With PBE, we obtain for Bi2AlRuO6 (space group R-3) a largest local magnetic moment (spin contribution) of 0.858 Bohr magnetons.
Calculations on YNbO4 (space group P2/c) with PBEsol yield an average nearest-neighbor distance around Nb (CN = 6) of 2.023 Å.